{"compound": "monoclinic Sr₂CoMnSi₂O₁₀", "space_group": "P2₁/c, No. 14", "method": "DFT-r2SCAN", "bulk elastic modulus [GPa]": 135}
{"compound": "monoclinic nickel platinum germanide (Ni₃PtGe₄)", "space_group": "Pm, No. 6", "method": "DFT-r2SCAN", "bulk elastic modulus [GPa]": 151}
{"compound": "trigonal NaSiO(OH)₃", "space_group": "P-31c, No. 163", "method": "r²SCAN+rVV10", "bulk elastic modulus [GPa]": 47}
{"compound": "tetragonal scandium zirconium arsenide (Sc₃ZrAs₄)", "space_group": "P4/mmm, No. 123", "method": "DFT-r2SCAN", "bulk elastic modulus [GPa]": 101}
{"compound": "tetragonal potassium lithium zinc sulfide (K₂Li₂Zn₃S₅)", "space_group": "I-4, No. 82", "method": "DFT-r2SCAN", "bulk elastic modulus [GPa]": 26}
{"compound": "orthorhombic intermetallic LaCoGa", "space_group": "Pnma, No. 62", "method": "DFT-r2SCAN", "bulk elastic modulus [GPa]": 59}
{"compound": "rhombohedral RuO₃ (ruthenium trioxide)", "space_group": "R-3c, No. 167", "method": "DFT-r2SCAN", "bulk elastic modulus [GPa]": 88}
{"compound": "orthorhombic LiIn₉SnSe₄S₁₂", "space_group": "Pmm2, No. 25", "method": "r²SCAN+rVV10", "bulk elastic modulus [GPa]": 56}
{"compound": "orthorhombic MgInSbTe", "space_group": "Pca2₁, No. 29", "method": "r²SCAN+rVV10", "bulk elastic modulus [GPa]": 40}
{"compound": "CoNiGaGe2", "space_group": "P3m1", "method": "DFT-PBEsol", "bulk elastic modulus [GPa]": 145}
{"compound": "monoclinic Cs₂RbCuWSeS₄", "space_group": "P2₁/m, No. 11", "method": "DFT-PBEsol", "bulk elastic modulus [GPa]": 12}
{"compound": "cubic actinium bismuth gallium oxide (Ac₃Bi₂Ga₃O₁₂)", "space_group": "Ia-3d, No. 230", "method": "DFT-r2SCAN", "bulk elastic modulus [GPa]": 130}